DFT results

According to r²SCAN, GePN3 (P21) (remark: signs depend on the cell's orientation) has an electronic contribution to the electro-optic coefficient r22 of 1.00 pm/V, an electronic contribution to the electro-optic coefficient r43 of -1.16 pm/V, an electronic contribution to the electro-optic coefficient r12 of -0.41 pm/V, an electronic contribution to the electro-optic coefficient r32 of -1.05 pm/V, an electronic contribution to the electro-optic coefficient r63 of 0.29 pm/V and an electronic contribution to the electro-optic coefficient r61 of -0.40 pm/V.